Within r2SCAN+rVV10, rhombohedral Pa$_{2}$GeTe in R$\bar{3}$m is found to have a shear elastic modulus of 50 GPa and a Young's modulus of elasticity of 128 GPa.